Simulation summary

rev-vdW-DF2 predicts that monoclinic Bi1 Cs1 F4 [P21, no. 4] has a crystal density of 5.00 g/cm³ and a signed distance to the hull of all other phases (positive above) of 31 meV atom⁻¹.
DFT (PBE) gives rhombohedral C1 N1 Th2 [R-3m, no. 166] a crystal density of 11.06 g/cm³, a signed distance to the hull of all other phases (positive above) of -17 meV atom⁻¹, an energy of cohesion of 7.36 eV/atom and a DOS(EF) of 0.34 per eV per atom.
r2SCAN+rVV10 gives Sn4Sb4Te3 [R-3m] (no spin) a crystal density of 6.77 g/cm³, an energy of cohesion of 3.06 eV/atom and a DOS(EF) of 0.488 per eV per atom.
r2SCAN meta-GGA gives A15 Nb3Ge a crystal density of 8.57 g/cm³ and a DOS(EF) of 1.34 per eV per atom. In experiments on Nb3Ge (Pm-3n), the density is 8.47 g/cm³ (β-W type, X-ray density).
r2SCAN+rVV10 predicts that LuCr2Ga [Fm-3m] has a crystal density of 8.46 g/cm³, a signed distance to the hull of all other phases (positive above) of 138 meV atom⁻¹ and an energy of cohesion of 3.99 eV/atom.
r2SCAN meta-GGA gives tetragonal H4 In1 Rb1 [I41/a, no. 88] a crystal density of 3.04 g/cm³, a signed distance to the hull of all other phases (positive above) of 33 meV atom⁻¹ and an energy of cohesion of 2.21 eV/atom.
r2SCAN+rVV10 gives Y2BiI2 [P-3m1] a crystal density of 6.03 g/cm³, a signed distance to the hull of all other phases (positive above) of -9 meV atom⁻¹, an energy of cohesion of 4.19 eV/atom and a DOS(EF) of 0.31 per eV per atom.
r2SCAN meta-GGA predicts that orthorhombic Ca1 K1 P2 Pt2 [Imm2, no. 44] has a crystal density of 7.14 g/cm³, an energy of cohesion of 4.38 eV/atom and a DOS(EF) of 0.50 per eV per atom.
DFT (PBE) gives BiNbHTe [R3m] a crystal density of 8.11 g/cm³, a signed distance to the hull of all other phases (positive above) of 41 meV atom⁻¹, an energy of cohesion of 3.77 eV/atom and a DOS(EF) of 0.87 per eV per atom.
r2SCAN meta-GGA predicts that AgFeS2 [I-42d] has a crystal density of 4.55 g/cm³, a signed distance to the hull of all other phases (positive above) of -30 meV atom⁻¹ and an energy of cohesion of 3.80 eV/atom. When it is measured, the density is 4.53 g/cm³ (chalcopyrite).
r2SCAN+rVV10 gives cubic Ga4 Ge1 S4 [Pa-3, no. 205] a crystal density of 4.25 g/cm³, a signed distance to the hull of all other phases (positive above) of 1 meV atom⁻¹ and an energy of cohesion of 3.85 eV/atom.
r2SCAN meta-GGA predicts that trigonal Pd2 S5 Sb2 [P-3m1, no. 164] has a crystal density of 5.50 g/cm³, a signed distance to the hull of all other phases (positive above) of 176 meV atom⁻¹, an energy of cohesion of 3.32 eV/atom and a DOS(EF) of 0.44 per eV per atom.
r2SCAN+rVV10 predicts that rhombohedral K1 Sm1 Te2 [R-3m, no. 166] has a crystal density of 5.10 g/cm³ and a signed distance to the hull of all other phases (positive above) of -148 meV atom⁻¹.
r2SCAN meta-GGA predicts that orthorhombic In1 Li1 S2 [Pmc21, no. 26] has a crystal density of 3.38 g/cm³, a signed distance to the hull of all other phases (positive above) of -62 meV atom⁻¹ and an energy of cohesion of 3.60 eV/atom. As measured, In1 Li1 S2 (orthorhombic, Pna21) has a density of 3.54 g/cm³.
r2SCAN+rVV10 predicts that tetragonal Ag1 I1 Pb4 Te4 [I4/m, no. 87] has a crystal density of 7.90 g/cm³, a signed distance to the hull of all other phases (positive above) of 39 meV atom⁻¹ and an energy of cohesion of 3.13 eV/atom.
r2SCAN+rVV10 gives orthorhombic Cu3 Se1 Te2 [Pmmn, no. 59] a crystal density of 6.84 g/cm³, a signed distance to the hull of all other phases (positive above) of 11 meV atom⁻¹, an energy of cohesion of 3.45 eV/atom and a DOS(EF) of 0.46 per eV per atom.